Crystal; Space group; Case; Functional; Remark; Result; lab value
MgTaIrZn; F-43m; (110) surface, 8.9 Å film; PBEsol; -; work function φ 4.36 eV; -
Zr4H3F; I-42m; -; LDA; -; DOS within ~0.4 eV of EF 0.530 states/eV per atom; -
rhombohedral Al8C3N4; R-3m, rhombohedral; point defect Fe_{Al} (next to 1 C and 3 N), sublattice concentration 1/24; SevenNet-l3i5 (machine-learned potential); -; substitution energy E_sub 2.84 eV; -
wurtzite CdO(11-20) surface; -; t_film = 5.4 Å; SevenNet-l3i5 (machine-learned potential); -; surface energy per unit area 0.74 J/m²; CdO (Fm-3m): mean surface energy 0.5 J/m² (rough surface enthalpy from heat of dissolution of powder, heat of solution calorimetry)
Hf2CoNi3Si4; P-4m2; -; PET-OMat-S (machine-learned potential); -; "elastic stiffness constant C44 93.53 GPa; Voigt-Reuss-Hill Poisson ratio ν_VRH 0.316"; -
tetragonal RhPd2Cu5(100) surface; I4/mmm, tetragonal; t_film = 3.8 Å; PBEsol; -; DOS within ~0.2 eV of EF 0.905 states/eV per atom; -
tetragonal ordered Ga0.5Al0.5As0.5Sb0.5; P-4m2, tetragonal; point defect C_{As}, sublattice concentration 1/8; HSE06; -; "theoretical largest energy gap near the Fermi level 0.802 eV; theoretical HOMO-LUMO energy gap ΔEHL 0.000 eV"; -
orthorhombic Ti6Ru5Ir(001) surface; Immm, orthorhombic; t_film = 6.5 Å; PBEsol; -; work function φ 4.65 eV; -
tetragonal LaPd6In; P4/mmm, tetragonal; -; optB88-vdW; -; theoretical HOMO-LUMO energy gap ΔEHL 0.000 eV; -
tetragonal Nb5MoPt2; P-4m2, tetragonal; -; SevenNet-0 (machine-learned potential); -; formation energy -0.40 eV atom⁻¹; -
orthorhombic ordered In0.5Ga0.5Sb(110) surface; Pmc21, orthorhombic; t_film = 7.7 Å; LDA; -; EA 4.14 eV; -
RuCo2NiAl4; C2; Cu substituting for Ni, 1 in 4; vdW-DF2; doubtful: it includes the strain energy of another functional's geometry; substitution energy E_sub 0.90 eV; -
trigonal V4Au2CN; P-3m1, trigonal; point defect O_{C}, sublattice concentration 1/4; r2SCAN; -; DOS within ~0.4 eV of EF 0.663 states/eV per atom; -
tetragonal TiRuAgAl; I-4m2, tetragonal; -; BEEF-vdW; -; "DOS within ~0.2 eV of EF 0.788 states/eV per atom; Fermi-surface average of vF 3.095 10⁵ m/s"; -
Te2As2Se; -; isolated sheet; HISS; -; EA 4.00 eV; -
orthorhombic ordered InTe0.5S0.5; Pmn21, orthorhombic; -; rMS-RPBEl; doubtful: the k-points may have missed a band edge, or a crossing of bands; electron effective mass 0.25 m₀; -
triclinic ZnCu2Al2Te6; P1, triclinic; -; PET-OMat-S (machine-learned potential); -; B0 31 GPa; -
Pd8Au3; -; (100)-oriented film, t_film ≈ 8 Å, surface ∥ parent {510}_cubic, outermost Pd → Ni; HSEsol; doubtful; work function φ 4.89 eV; -
orthorhombic TlMo2O2Cl7; Pmmn, orthorhombic; neutral point defect v_{Cl} (site 2 of 3), 24-site supercell; rev-vdW-DF2; -; "total spin moment per cell 3.001 Bohr magnetons; maximum site-projected spin moment 0.683 Bohr magnetons"; -
orthorhombic TiIr2(100) surface; Cmmm, orthorhombic; t_film = 7.7 Å; r2SCAN; -; "average nearest-neighbor distance ⟨dNN⟩ 2.626 Å; film thickness measured between the outermost atomic centers 5.772 Å; minimum interatomic distance 2.594 Å"; -
tetragonal PdAgSn4(101) surface; P4/mmm, tetragonal; t_film = 15.1 Å; PBEsol; -; work function φ 4.23 eV; -
Pd5AuCu2; I4/mmm; -; r2SCAN; -; "lattice parameter a 5.450 Å; c 7.790 Å"; -
monoclinic Hf6P3SeS5; Cm, monoclinic; -; PET-OMat-S (machine-learned potential); doubtful: it includes the strain energy of another functional's geometry; enthalpy of mixing ΔH_mix from the R-3m end members Hf2PSe2 and Hf2PS2 0.109 meV atom⁻¹; -
rhombohedral BaHf4S8; R-3m, rhombohedral; neutral point defect Hf_{i}, 26-site supercell, all Δμ = 0 relative to the elemental phases; r2SCAN; -; defect formation enthalpy ΔHf 1.89 eV; -